chalcopyrite BeCN2, compare: structure by RPBE against the same structure relaxed again => relative energy ΔE_RPBE with respect to the trial's reported lower-energy structure 164 meV/atom
BaSe (Pm-3m), compare: structure by RPBE against the same structure relaxed again => relative energy ΔE_RPBE with respect to the trial's reported lower-energy structure 229 meV/atom
D03 Fe3Ga, compare: structure by RPBE against the same structure relaxed again => relative energy ΔE_RPBE with respect to the trial's reported lower-energy structure 50 meV/atom